Calculated properties

r²SCAN gives ordered Ba1.5Sr0.5Au2Sn (space group C2) a volume per atom of 30 Å³ per atom.
SG4 gives ordered PtS0.5Se0.5 (space group P-4m2) (uniaxially strained by -2% along [110]) a computed minimum direct band gap of 0.199 eV.
GGA-PBEsol predicts that intermetallic IrCu2Zn (space group I4/mmm) has a K_0 of 198 GPa.
DFT-LDA gives 1T-platinum ditelluride (uniaxially strained by -1% along [11-20]) a lowest Γ-point phonon frequency excluding acoustic modes (imaginary reported as negative) of 101.5 cm^-1.